DFT results

orthorhombic Cr$_2$LiNaS$_4$ in Imma / DFT (PBE) / E$_f$: -1.0 eV per atom
orthorhombic Mo$_2$TaB$_3$ in Cmcm / DFT (PBE) / E$_f$: -0.6 eV per atom